Computed values

DFT (PBE) run on GaS, point defect As_S in a sheet, 1/18 substitution finished: EA = 5.45 eV
HSE06@PBE run on wurtzite AlSb (P63mc, No. 186), (11-20) face, film thickness 6.5 Å finished: EA = 4.22 eV; vs expt.: AlSb (zincblende, F-43m): electron affinity = 3.64 eV (300 K)
DFT-LDA run on HfO2 (P42/nmc, No. 137), (100) face, film thickness 10.8 Å finished: EA = 2.45 eV; vs expt.: HfO2 (phase not stated): electron affinity = 2.5 eV
revPBE+D3(BJ) run on LiSbSe2 (P21/m, No. 11), (010) face, film thickness 17.2 Å finished: EA = 4.38 eV